Calculated properties

According to LAK with a full core hole on r²SCAN geometries, the O atom (of those within 4 Å) whose 1s level changes most at an O vacancy (charge 0) in a-In–Ga–Zn–O with cation ratio In:Ga:Zn = 3:1:1 (remark: such values missed their lab check; a learned potential made the glass; some sites may ionize in a larger cell; some sites aren't minima in HSE06; some sites include a lasting rearrangement of the glass) has a scatter (1σ) of the centroid of the O K-edge absorption (over 31 sites) of 0.24 eV, a centroid of the O K-edge absorption (over 528 to 548 eV, with 1 eV broadening, calibrated to ZnO's measured peak, mean over the 3 sites where it's bonded to 2 In and 1 Ga) of 538.60 eV, a centroid of the O K-edge absorption (over 528 to 548 eV, with 1 eV broadening, calibrated to ZnO's measured peak, mean over the 3 sites where it's bonded to 2 In, 1 Ga and 1 Zn) of 538.30 eV, a centroid of the O K-edge absorption (over 528 to 548 eV, with 1 eV broadening, calibrated to ZnO's measured peak, mean over the 6 sites where it's bonded to 3 In) of 538.32 eV, a centroid of the O K-edge absorption (over 528 to 548 eV, with 1 eV broadening, calibrated to ZnO's measured peak, mean over the 4 sites where it's bonded to 3 In and 1 Ga) of 538.26 eV and a centroid of the O K-edge absorption (over 528 to 548 eV, with 1 eV broadening, calibrated to ZnO's measured peak, mean over the 3 sites where it's bonded to 1 In, 1 Ga and 2 Zn) of 538.54 eV.

At the LAK with a full core hole on r²SCAN geometries level, a hydroxyl's O at interstitial H (charge +1) in amorphous In-Ga-Zn oxide (In:Ga:Zn = 1:3:6) (remark: such values missed their lab check; a learned potential made the glass; some sites aren't minima in HSE06; some sites include a lasting rearrangement of the glass) shows a scatter (1σ) of the centroid of the O K-edge absorption (over 31 sites) of 0.27 eV, a centroid of the O K-edge absorption (over 528 to 548 eV, with 1 eV broadening, calibrated to ZnO's measured peak, mean over the 7 sites where it's bonded to 1 Ga and 1 Zn) of 539.54 eV, a centroid of the O K-edge absorption (over 528 to 548 eV, with 1 eV broadening, calibrated to ZnO's measured peak, mean over the 3 sites where it's bonded to 1 Ga and 2 Zn) of 539.56 eV, a centroid of the O K-edge absorption (over 528 to 548 eV, with 1 eV broadening, calibrated to ZnO's measured peak, mean over the 3 sites where it's bonded to 1 In and 1 Zn) of 539.24 eV, a centroid of the O K-edge absorption (over 528 to 548 eV, with 1 eV broadening, calibrated to ZnO's measured peak, mean over the 6 sites where it's bonded to 1 In and 2 Zn) of 539.39 eV and a centroid of the O K-edge absorption (over 528 to 548 eV, with 1 eV broadening, calibrated to ZnO's measured peak, mean over the 8 sites where it's bonded to 3 Zn) of 539.52 eV.